formula	case	theory	remark	result
amorphous HfO2 with 6.7 OH per nm²	reaction [C6H6N]* + GaCl3 → Cl* + [C6H6N]GaCl2 at a full inhibitor layer of aniline (bound by aniline + OH* → C6H6N* + H2O; 4.2 per nm²), less one molecule per cell,, 1.19 nm² cell	rev-vdW-DF2//r2SCAN+rVV10	not checked against measurements; from a constrained structure, not a true saddle; one patch of a glass that a learned potential made	ΔE‡ relative to the separated reactants -0.42 eV; activation energy from the adsorbed state 0.58 eV
pristine Cu(111)	reaction SiH2(NEt2)2 → C8H21N2Si* + H* (by C-H scission; SiH2(NEt2)2 = bis(diethylamino)silane) at a full inhibitor layer of aniline (bound by aniline → C6H6N* + ½ H2; 5.4 per nm²), surface cell area 1.48 nm²	r2SCAN+rVV10	not checked against measurements; a surface atom is drawn up, over an unknown barrier; from a constrained structure, not a true saddle	ΔE‡ relative to the separated reactants 2.40 eV; activation energy from the adsorbed state 2.93 eV; shift of the transition-state energy by the inhibitor, inhibited less uninhibited surface, each at its best site 3.15 eV
pristine W(110)	reaction [C3H5O]* + Hf(NMe2)4 → NMe2* + [C3H5O]Hf(NMe2)3* (Hf(NMe2)4 = tetrakis(dimethylamido)hafnium) at a full inhibitor layer of acetone (bound by acetone → C3H5O* + ½ H2; 4.7 per nm²), less one molecule per cell,, surface cell area 1.48 nm²	optB88-vdW//r2SCAN+rVV10	not checked against measurements; an unconfirmed saddle	ΔE‡ relative to the separated reactants 0.67 eV; activation energy from the adsorbed state 1.77 eV
clean TiN(100)	reaction [C6H5N]H* + Y(MeCp)3 → [C6H5N]Y(MeCp)2* + MeCpH (Y(MeCp)3 = tris(methylcyclopentadienyl)yttrium) at a full inhibitor layer of aniline (bound by aniline → C6H6N* + ½ H2; 4.5 per nm²), less one molecule per cell,, surface cell area 1.78 nm²	optB88-vdW//r2SCAN+rVV10	not checked against measurements; from a constrained structure, not a true saddle	ΔE‡ relative to the separated reactants 2.75 eV; activation energy from the adsorbed state 3.78 eV
bare Ru(0001)	reaction Ru(tmm)(CO)3 → Ru(tmm)(CO)3* (between the inhibitors; Ru(tmm)(CO)3 = tricarbonyl(trimethylenemethane)ruthenium) at a full inhibitor layer of butyl(dimethylamino)dimethylsilane (bound by SiMe2(nBu)(NMe2) → SiC8H20N* + ½ H2; 1.9 per nm²), 1.57 nm² cell	optB88-vdW//r2SCAN+rVV10	not checked against measurements; the inhibitors move aside, over an unknown barrier; the top may be a constrained point on the way into the layer	ΔE‡ relative to the separated reactants -0.37 eV; activation energy from the adsorbed state 0.26 eV
non-crystalline RuO$_2$ skin on Ru(0001) carrying 3.8 OH groups per nm² (native oxide of ruthenium, modelled)	reaction [C4H9S]* + HfCl4 → Cl* + [C4H9S]HfCl3 at a full inhibitor layer of butanethiol (bound by BuSH + OH* → C4H9S* + H2O; 3.8 per nm²), surface cell area 1.57 nm²	r2SCAN+rVV10	not checked against measurements; from a constrained structure, not a true saddle; its electronic state is in doubt; one patch of a glass that a learned potential made	ΔE‡ relative to the separated reactants 0.01 eV; activation energy from the adsorbed state 1.43 eV
a-Al$_2$O$_3$ slab with 7.2 surface OH per nm²	reaction O-[C4H11Si]* + MoO2Cl2 → O-MoOCl2(O[C4H11Si])* at a full inhibitor layer of butylsilane (bound by SiH3(nBu) + H* → SiC4H11* + H2; 2.7 per nm²), less one molecule per cell,, surface cell area 1.11 nm²	r2SCAN+rVV10	not checked against measurements; an unconfirmed saddle; one patch of a glass that a learned potential made; the slab has a lower form; the top may be a constrained point on the way into the layer	ΔE‡ relative to the separated reactants -0.21 eV; activation energy from the adsorbed state 0.59 eV
hydroxylated hexagonal La$_2$O$_3$(0001) (10.0 OH/nm²)	reaction [C4H9S]* + MoCl5 → Cl* + [C4H9S]MoCl4 at a full inhibitor layer of butanethiol (bound by BuSH + OH* → C4H9S* + H2O; 5.8 per nm²), surface cell area 1.20 nm²	r2SCAN+rVV10	not checked against measurements; a higher saddle may lie on the way; an unconfirmed saddle; the slab has a lower form; the surface has many forms, and lower ones may exist	ΔE‡ relative to the separated reactants 2.25 eV; activation energy from the adsorbed state 2.78 eV
amorphous SiO2 with 4.1 OH per nm²	reaction [C2H3O2]* + Mo(MeCp)(CO)2(NO) → [C2H3O2]Mo(MeCp)(CO)(NO)* + CO (Mo(MeCp)(CO)2(NO) = dicarbonyl(methylcyclopentadienyl)(nitrosyl)molybdenum) at a full inhibitor layer of acetic acid (bound by AcOH + OH* → C2H3O2* + H2O; 3.4 per nm²), 1.45 nm² cell	rev-vdW-DF2//r2SCAN+rVV10	not checked against measurements; from a constrained structure, not a true saddle; one patch of a glass that a learned potential made; the slab has a lower form	ΔE‡ relative to the separated reactants 0.96 eV; activation energy from the adsorbed state 1.59 eV
2×1 reconstruction of Si(100) with one NH$_2$ and one H coadsorbed on each dimer and NH$_2$ at the same end of every dimer in a row	reaction Ru(tmm)(CO)3 → Ru(tmm)(CO)2* + CO (Ru(tmm)(CO)3 = tricarbonyl(trimethylenemethane)ruthenium) at a full inhibitor layer of butanethiol (bound by BuSH + NH2* → C4H9S* + NH3; 3.4 per nm²), less one molecule per cell,, surface cell area 1.18 nm²	HSE06-D3(BJ)//r2SCAN+rVV10	not checked against measurements; an unconfirmed saddle	ΔE‡ relative to the separated reactants 1.32 eV; activation energy from the adsorbed state 1.92 eV; shift of the transition-state energy by the inhibitor, inhibited less uninhibited surface, each at its best site 0.12 eV
wurtzite-phase ZnO(0001) hydroxylated to a coverage of 5.6 bridge-bonded OH per nm²	reaction O-[C3H9Si]* + Ru(EtCp)2 → O-Ru(EtCp)* + [C3H9Si]EtCp (Ru(EtCp)2 = bis(ethylcyclopentadienyl)ruthenium) at a full inhibitor layer of (dimethylamino)trimethylsilane (bound by SiMe3(NMe2) + H* → SiC3H9* + C2H7N; 2.8 per nm²), less one molecule per cell,, surface cell area 1.44 nm²	rev-vdW-DF2//r2SCAN+rVV10	not checked against measurements; from a constrained structure, not a true saddle; the polar slab has an unscreened field	ΔE‡ relative to the separated reactants 4.08 eV; activation energy from the adsorbed state 4.92 eV
pristine Mo(110)	reaction [C4H9S]* + InCp → C5H5* + [C4H9S]In (InCp = (cyclopentadienyl)indium) at a full inhibitor layer of butanethiol (bound by BuSH → C4H9S* + ½ H2; 5.9 per nm²), surface cell area 1.54 nm²	rev-vdW-DF2//r2SCAN+rVV10	not checked against measurements; a higher saddle may lie on the way; an unconfirmed saddle	ΔE‡ relative to the separated reactants 2.13 eV; activation energy from the adsorbed state 2.38 eV